Calculated properties

1. SnCuAgTi (F4̄3m): optB88-vdW E_form 0.11 eV per atom
2. Cu₂C (Fm3̄m): DFT-LDA (remark: without LO-TO splitting) highest-frequency Γ mode without LO–TO splitting 369 cm-1